PET-OMat-S+D3(BJ) (machine-learned potential) run on TaNb2AsO10 (space group P-4) finished: B0 = 49 GPa